DFT results

angelellite (Fe4O3(AsO4)2) by PBEsol+DMFT at 600 K => proportion of the DMFT states at the poorer bandgap edge belonging to one kind of magnetic ion 42 %
Li4Ti9O20 [I4_1/a] by r2SCAN+DMFT at 600 K => proportion of the DMFT states at the poorer bandgap edge belonging to one kind of magnetic ion 0.00 %
FeZrF6 [P-1] by PBEsol+DMFT at 600 K => proportion of the DMFT states at the poorer bandgap edge belonging to one kind of magnetic ion 0.00 %
Gd2Ni2O5 [P4/mmm] by r2SCAN+DMFT at 600 K => proportion of the DMFT states at the poorer bandgap edge belonging to one kind of magnetic ion 60 %